Computed values

According to PBEsol, oxygen atoms inserted at random interstitial positions in Mo3Al (Pm-3n, cubic) (c = 6.2/100 per lattice site) has a r.m.s. atomic displacement √⟨u²⟩ relative to the lattice sites of 0.14 Å, a largest principal strain against the perfect crystal at equal volume (in any cell, uncertain by up to 2 points) of 0.9 %, a mean number of aluminum neighbours around an interstitial of 1 and a mean number of molybdenum neighbours around an interstitial of 3.4.
According to ωB97M-V/SMD//B3LYP-D4, Si-Si cleavage by OH⁻(aq) in SiGe modeled as the SiH(GeH3)2-SiH3 cluster (3 additional explicit H₂O, etchant at 1 mol L⁻¹, associative reaction path) (remark: this method missed its lab check) has an electronic energy of the entrance-channel complex relative to the separated-reactant asymptote of -22.9 kJ/mol, a ΔE_elec of TS1 (Si-O formation) vs. separated reactants of -15.4 kJ/mol, a ΔE_elec of the first intermediate (adduct) vs. separated reactants of -37.7 kJ/mol, an Eel(TS2, Si–Si breaking) − Eel(separated reactants) of 0.0 kJ/mol, an Eel(INT2, bond cleaved, new group on the center) − Eel(separated reactants) of -14.6 kJ/mol and an electronic energy of TS3 (H transfer) relative to the separated reactants of -8.1 kJ/mol.
According to PBEsol + non-self-consistent spin-orbit coupling on rescaled r²SCAN geometries, a free-standing 1.03 nm thick (110) film of PtAl (P213) (18 atomic layers, both faces Al-terminated and cut 0.65 Å above the next Al/Pt layer, 300 K, current along [001]) (remark: not checked against measurements) has a width-normalised ballistic conductance for a chemical potential shift of -0.2 eV of 4.96 G₀/nm, a width-normalised ballistic conductance for a chemical potential shift of -0.1 eV of 4.67 G₀/nm, a width-normalised ballistic conductance for a chemical potential shift of +0.1 eV of 4.68 G₀/nm and a width-normalised ballistic conductance for a chemical potential shift of +0.2 eV of 4.87 G₀/nm.
According to r2SCAN, an O atom (bonded to 2 Ga and 1 Zn; 2.75 Å from the defect) at an O vacancy holding two H (charge 0; as two H on metals; the missing O was bonded to 1 In, 1 Ga and 2 Zn; nearest metals Ga at 1.9 Å, Zn at 2.2 Å, In at 2.4 Å, Zn at 2.5 Å and Ga at 3.5 Å) in a-InGaZnO4 (cooling rate 3 K/ps) (remark: not checked against measurements; a learned potential made the glass; with the core hole its sign may differ) has an initial-state ΔBE(O 1s) vs. the O mean in the defect-free film of -0.14 eV and an initial-state ΔBE(O 1s) vs. the same atom without the defect of 0.00 eV.
According to rev-vdW-DF2, the reaction Rh(CH2CHCHCH2)Cp(g) + 18 HCOOH(g) → Rh(s) + 27 CO(g) + 29/2 H2(g) + 9 H2O(g) (remark: this method missed its lab check, putting depositions too far uphill) has a ΔE_elec of reaction of 27.98 eV, a reaction free energy ΔG(T = 200 °C, pi = 1 bar for each gas) of 2.24 eV, a reaction free energy ΔG(T = 300 °C, pi = 1 bar for each gas) of -2.21 eV and a reaction free energy ΔG(T = 400 °C, pi = 1 bar for each gas) of -6.66 eV.
According to optB86b-vdW on r²SCAN geometries, solute Al atoms in HfN (Fm-3m, cubic) (chemical-potential range limited by precipitation of the pure elements or by vacancies forming spontaneously, without other compounds as competing phases) (remark: not checked against measurements) has an activation energy for interstitial diffusion at equilibrium under Hf-rich conditions, referenced to the most stable site of 9.37 eV and an activation energy for interstitial diffusion at equilibrium under N-rich conditions, referenced to the most stable site of 11.03 eV.
At the RPBE//rev-vdW-DF2 level, AlBr_ads + H_ads → Al_ads + HBr_ads on aluminum-terminated Al3Ti(110) (remark: this method puts whole depositions too far uphill) shows a reaction energy for separately adsorbed reactants and products of 1.48 eV.
At the r²SCAN ΔSCF on r²SCAN+rVV10 geometries level, a C atom (bonded to H and 2 O) of intact adsorbed HCOOH on (2×2)-O_fcc/Ir(111) at θ_O = 0.25 (at a coverage of 0.98/nm²) shows a C 1s binding energy (referenced to the Fermi level, calibrated to one measured line) of 287.56 eV.
At the PBEsol level, Cu self-diffusion along the coincidence interface of Cu(111) with Mo(110) (matched at 10:8 surface cells, rotated by 5.3°, Mo strained by 0.3% and -1.7%) (remark: the same calculation in r2SCAN missed its lab check; an idealized interface) shows a Q ∥ [-101] (incl. any defect formation) of 1.65 eV, a Q ∥ [1-21] (incl. any defect formation) of 1.85 eV and an activation energy in the easiest direction minus the bulk value of -0.42 eV.
At the r²SCAN with semicore states level, an O atom (bonded to 1 In and 2 Ga at 1.84 to 2.27 Å) in amorphous In-Ga-Zn oxide (In:Ga:Zn = 2:3:1) (defect-free, quenched sample 1) (remark: such values missed their lab check; a learned potential made the glass) shows a nuclear quadrupole coupling constant C_Q of ¹⁷O of 4.31 MHz.
At the HISS level, O vacancy in the vicinity of the a-SiO2/a-HfO2 interface (5.5 Å into a-HfO2 from interface 1, 3 Hf neighbors (EF = E_VBM of a-HfO2, μ set by O2 molecules)) (remark: one site in one model; not checked against measurements) shows a ΔEf, charge state +1 of 1.78 eV and a ΔEf, charge state 0 of 6.75 eV.
According to DD-PBE0 on HSE06 geometries, a nitrogen–vacancy defect pair (N_O–V_Zn) in zincite (ZnO) (charge -2, spin 1/2, about Cs symmetry, nucleus: O with 4 Zn at 1.95 to 1.99 Å, 3.26 Å from the atom with the most spin, mean of 2 alike) has a Fermi contact hyperfine coupling a_iso of ¹⁷O of 2.40 MHz, a ¹⁷O anisotropic hfi parameter (A∥ − a)/2 of -0.16 MHz, a ¹⁷O quadrupolar coupling constant CQ of 0.51 MHz and a Voronoi atomic spin population ρ of -0.002 electrons.
At the scalar-relativistic r²SCAN level, a two-atom system of uncharged Ne and Si in free space (most stable electronic state found within the spin-unrestricted approach) shows a ⟨S^2⟩ at 2.4 Å separation of 2.01, a ⟨S^2⟩ at 2.6 Å separation of 2.01 and a ⟨S^2⟩ at 2.8 Å separation of 2.01.
At the r2SCAN level, an In atom (bonded to 5 O; to 6 O without the defect; 3.66 Å from the defect) at an O vacancy holding two H (charge +2; as one H on metal and a hydroxyl; the missing O was bonded to 2 In and 2 Zn; nearest metals Zn at 1.9 Å, In at 2.0 Å, In at 2.3 Å, Zn at 3.0 Å and Zn at 3.5 Å) in amorphous In-Zn oxide (In:Zn = 1:2) (remark: not checked against measurements; a learned potential made the glass; without the cell's charged background, about 0.2 eV higher per unit of positive charge; with the core hole its sign may differ) shows an initial-state ΔBE(In 1s) vs. the In mean in the defect-free film of 0.38 eV and an initial-state ΔBE(In 1s) vs. the same atom without the defect of 0.22 eV.
According to rev-vdW-DF2//r²SCAN+rVV10, AlMe3 adsorbed on fluorinated monoclinic HfO2(-111), with 18.3 F per nm² (coverage 0.76 per nm², reacted: split into AlCH3 (on F) and C2H6 (unbound), 2 Al-C bonds opened and 1 C-C bond formed) (remark: not checked against measurements; counts from the monomer, though the vapour can be largely dimers; the surface is metastable, as it has a lower form; other products may be lower) has a reactive adsorption energy from the gas (negative if exothermic) of -1.40 eV.
According to DD-RSH-CAM, gold replacing gallium (Au_Ga) in wurtzite GaN has a no-phonon line energy for hole trapping by the defect in charge state -1 of 1.92 eV, a reorganization energy for hole capture by the q = -1 defect of 0.46 eV, a mean phonon energy ħω for hole capture at q = -1 of 59 meV, a lower bound on the Huang–Rhys factor S for hole capture in charge state -1 of 7.8, a ΔEb (classical, nonradiative hole capture, q = -1) of 1.16 eV and a vertical emission energy for radiative hole capture by the -1 state of 1.46 eV.
According to RPBE//r²SCAN+rVV10, the reaction Zn* + F* + Hacac(g) → Zn(acac)* + HF(g) at the added Zn atom (originally bonded to 5 F) on ZnF2 (110) with one ZnF2 unit added (in-plane supercell area: 1.65 nm2) (remark: not checked against measurements) has a ΔE of ligand uptake of -0.33 eV.
At the rev-vdW-DF2 level, HCl_ad on the NiSi(111) facet terminated by both Ni and Si and already bearing Cl adatoms at an areal density of 3.5 nm⁻² (periodic surface cell of 1.16 square nanometres) shows a d(Cl–H) in the adsorbate of 1.31 Å.
According to r2SCAN, interstitial B at the Σ5 (310)[001] symmetric tilt grain boundary in bcc Mo (B boundary coverage Γ = 1/(0.31 nm²), extension normal to the boundary at 0 K with the in-plane lattice clamped, bicrystal with 52 sites, least width 5.2 Å and 13 Å between adjacent boundaries) (remark: not checked against measurements; too small to tell from the scatter between runs) has a change in peak tensile stress relative to the pristine grain boundary of 1.6 %.
At the LAK level, LaRe2Si2 (Imma, orthorhombic) (r2SCAN-optimized geometry with lattice parameters a < b < c) shows a Sharvin conductance per unit area through the (111) plane of 0.271 ×10¹⁵ S/m².
At the r²SCAN ΔSCF level, the metal atom (of those within 4 Å) whose 1s level changes most at interstitial H (charge +1) in amorphous In-Ga-Zn-O (In:Ga:Zn = 2:1:1) (remark: not checked against measurements; a learned potential made the glass; without the cell's charged background, about 0.2 eV higher per unit of positive charge) shows a Ga 2p core-level shift (CLS) averaged over 4 Ga sites and referenced to the mean Ga binding energy in the defect-free film of 0.26 eV, a lower end of the range of Ga 2p binding-energy shifts ΔEb at 4 Ga sites (zero at the Ga mean of the film without defects) of 0.07 eV and a Ga 2p core-level shift (CLS) from the mean Ga 2p BE of the defect-free film, maximum across the 4 sites that are Ga of 0.51 eV.
At the CCSD(T)//ωB97X-D3(BJ) level, the gas-phase dissociative ionization e⁻ + SeMeBr → SeMe⁺ + Br + 2 e⁻ (remark: not checked against measurements) shows a 0 K thermochemical threshold energy of 11.00 eV.
At the r2SCAN level, h-ZrRuAs (r2SCAN-relaxed structure) shows a Sharvin conductance per unit area through the (0001) plane of 0.727 ×10¹⁵ S/m², a Sharvin conductance per unit area through the (10-10) plane of 0.274 ×10¹⁵ S/m², a Sharvin conductance per unit area through the (11-20) plane of 0.273 ×10¹⁵ S/m² and a Sharvin conductance per unit area through the (10-11) plane of 0.630 ×10¹⁵ S/m².
At the LAK on r²SCAN geometries level, an In atom (bonded to 5 O at 2.04 to 2.23 Å) in amorphous In-Ga-Zn oxide (In:Ga:Zn = 4:2:3) (defect-free, quenched sample 5) (remark: such values missed their lab check, which had only other elements; a learned potential made the glass) shows a ¹¹⁵In NMR quadrupolar coupling parameter C_Q of 169 MHz.
According to r2SCAN, a freestanding [111]-oriented nanowire, 0.44 nm in diameter, of IrAl (Pm-3m, cubic) (6 atoms per unit cell, composition Al3Ir3) (remark: magnetic here, unlike the bulk, perhaps spuriously) has a maximum magnetic moment per atomic site of 0.43 μ_B, a lowest site magnetic moment (largest moment taken as positive) of -0.01 μ_B and a summed site magnetic moments Σm_i per 6-atom cell of 1.26 μ_B.
According to optB86b-vdW on r²SCAN geometries, a neutral N vacancy in NbN (P-6m2) (rich limits set by the pure elements or spontaneous vacancies, ignoring other compounds) (remark: not checked against measurements) has a formation energy in the Nb-rich limit of 1.96 eV and a formation energy in the N-rich limit of 4.63 eV.
At the PBE0-D3(BJ)//ωB97X-D3(BJ) level, the gas-phase ion-pair formation e⁻ + FeF(CO) → Fe(CO)⁺ + F⁻ + e⁻ (remark: not checked against measurements) shows a 0 K thermochemical threshold energy of 9.06 eV.
According to r2SCAN, an extra Ru atom in amorphous Al3O3N (charge +4, mean over cells' lowest sites) (remark: a learned potential made the glass) has an atoms-in-molecules (AIM) charge on Ru of 1.39 e and a total spin moment of the cell of 2 μ_B.
At the scalar-relativistic r²SCAN level, a two-atom system of uncharged Ti and Ir in free space (most stable electronic state found within the spin-unrestricted approach) shows a net number of unpaired spins at a separation of 1.3 Å of 1, a net number of unpaired spins at a separation of 1.4 Å of 1, a net number of unpaired spins at a separation of 1.5 Å of 1, a net number of unpaired spins at a separation of 1.6 Å of 1 and a net number of unpaired spins at a separation of 1.8 Å of 1.
At the RPBE at r²SCAN's lattice level, a hafnium–magnesium defect pair (Hf_Si–Mg_Si) in β-Si3N4 (charge state -1, C1 symmetry, close to Cs) shows a mean Mg–N distance (defect Mg to 3 N neighbours) of 1.918 Å.
At the scalar-relativistic LDA level, a two-atom system of uncharged Ni and Cs in free space (lowest-energy state found, zero impact parameter, as a function of c.m. collision energy) (remark: not checked against measurements) shows a r_min(E = 1 eV) of 1.756 Å, a r_min(E = 3 eV) of 1.678 Å, a r_min(E = 10 eV) of 1.524 Å, a r_min(E = 30 eV) of 1.326 Å, a r_min(E = 100 eV) of 1.081 Å and a r_min(E = 300 eV) of 0.865 Å.
At the ωB97M-V//ωB97X-D3(BJ) level, the gas-phase dissociation Nb(NtBu)Cl⁺ → Nb(NtBu)⁺ + Cl (remark: not checked against measurements) shows a dissociation energy D_0 of 4.24 eV.